Formula & Symmetry & System & Functional & Remark & Density of states within about 0.4 eV of the Fermi energy [states/eV per atom] \\
\hline
VCoNiSi3 & R3m & - & DFT-PBEsol & - & 0.546 \\
Ti2GeSi3 & C222 & - & DFT-r2SCAN & - & 0.334 \\
C1 N6 Ti7 & R3̄m & - & DFT-r2SCAN & - & 0.386 \\
Nb2WMoS8 & Pmm2 & +3% uniaxial strain along [100] & DFT (LDA) & doubtful & 0.441 \\